Simulation summary

compound & system & theory & remark & result \\
\hline
Si(001)-(2×1), bare except at the reaction site & reaction SiH2Cl* → SiHCl* + H* (decomposition of an adsorbed fragment; the group's H moves to a surface Si atom that is three or more bonds from its site, and its Si atom bonds to a surface Si atom that is two bonds from its site) at the two atoms of one dimer (Si-SiH2Cl and Si-Cl), periodic surface cell, 2.36 nm² & rev-vdW-DF2//r2SCAN+rVV10 & r2SCAN+rVV10 missed its lab check on barriers; a bare dimer is flat rather than buckled in some state; a spin crossing wasn't calculated & activation energy 1.04 eV; E$_a$,rev 1.36 eV \\
(101) face of α-cristobalite (SiO$_2$) bearing 4.9 single silanols (≡Si–OH) per square nanometre & reaction O-H* + SiH3(NMe2) → O-SiH3* + HNMe2 (first ligand exchange), slab area 1.63 nm² per cell & RPBE//r2SCAN+rVV10 & r2SCAN+rVV10 missed its lab check on barriers & E$_{act}$ (adsorbed reactants → TS) 0.54 eV; transition-state energy relative to the separated reactants 0.39 eV; E(TS) − E(adsorbed products) 0.80 eV; overall energy barrier including desorption (largest rise from any state to a subsequent one) 0.54 eV \\
amorphous Si3N4 with 4.3 NH2 and 4.3 NH per nm² & reaction RuCpEt(CO)2 → Ru(C5H5)Et(CO)* + CO (RuCpEt(CO)2 = dicarbonyl(cyclopentadienyl)(ethyl)ruthenium), 1.16 nm² cell & ωB97M-V//r2SCAN+rVV10 & r2SCAN+rVV10 missed its lab check on barriers; an approximate top, which may be no true saddle; its edge-sharing tetrahedra may be unusually reactive; one patch of a glass that a learned potential made; the slab has a lower form & surface reaction barrier starting from the adsorbed state 2.03 eV; transition-state energy relative to the separated reactants 1.16 eV \\
chlorine-covered silicon (001) 2×1 surface & reaction H2(g) + Cl* → H* + HCl(g) (exchange with a surface group; the two bonds swap partners) at a surface Ge atom next to Ge, periodic surface cell, 2.36 nm² & HSE06-D3(BJ)//r2SCAN+rVV10 & not checked against measurements & barrier height referenced to the adsorbed state 1.81 eV; transition-state energy relative to the separated reactants 1.76 eV; reverse activation barrier measured from the adsorbed final state 1.49 eV \\